Computed values

non-crystalline InGaZnO4, O atom (bonded to 2 In and 2 Zn; 3.25 Å from the defect) at an O vacancy (charge 0; the missing O was bonded to 1 In and 3 Zn; nearest metals Zn at 1.6 Å, In at 1.7 Å, Zn at 1.8 Å, Zn at 2.8 Å and Zn at 3.3 Å); DFT-r2SCAN (remark: not checked against measurements; a learned potential made the glass; includes a lasting rearrangement of the glass; with the core hole its sign may differ); initial-state O 1s binding energy relative to the average for oxygen in the defect-free film 0.02 eV; initial-state ΔBE(O 1s) vs. the same atom without the defect -0.13 eV